Calculated properties

Formula; Symmetry; Functional; Remark; E_mix (ref. FeIn and FePb, both P6/mmm) [meV per atom]
Fe₂InPb; Imm2, orthorhombic; HISS; doubtful: it includes the strain energy of another functional's geometry; -24.83
Fe6InPb5; Imm2; HISS; doubtful: it includes the strain energy of another functional's geometry; -12.04